| Compound | Space group | System | Theory | Remark | Result |
|---|---|---|---|---|---|
| HfTiN2 | P63/mmc | (11-20) surface, 7.7 Å film | mBEEF | - | density of states N(E) averaged over approximately EF ± 0.2 eV 0.375 states/eV per atom |
| W2Co | I4/mcm | - | DFT-PBEsol | - | density of states N(E) averaged over approximately EF ± 0.2 eV 0.849 states/eV per atom |
| Mg5La2Sc | I4/mmm | (100) facet, 5.0 Å slab | DFT-PBEsol | doubtful: the cells may differ in a second way, such as a distortion that only some of them made, so their differences needn't come from the stated change | density of states N(E) averaged over approximately EF ± 0.2 eV 0.807 states/eV per atom |
| ordered Hf0.5Zr0.5Ag | - | film, in (110) orientation,, ≈7 Å thick, Zr → Lu substitution at the outermost Zr sites | mBEEF | - | density of states N(E) averaged over approximately EF ± 0.2 eV 0.808 states/eV per atom |
| Hf2Au3Cu | P4mm | - | DFT (r2SCAN) | - | density of states N(E) averaged over approximately EF ± 0.2 eV 0.473 states/eV per atom |
| Mg8Bi | I4/mmm | (100) facet, 9.7 Å slab | DFT (LDA) | - | density of states N(E) averaged over approximately EF ± 0.2 eV 0.449 states/eV per atom |
| MnGaB | Cmmm | (100) surface, 8.4 Å film | DFT (r2SCAN) | - | density of states N(E) averaged over approximately EF ± 0.2 eV 0.353 states/eV per atom; spin polarization near the Fermi level 8.97 %; maximum local spin moment 3.004 Bohr magnetons |
| MgScRhPd | - | film, in (110) orientation,, thickness: approx. 11 Å | v2-sregTM | - | density of states N(E) averaged over approximately EF ± 0.2 eV 0.482 states/eV per atom |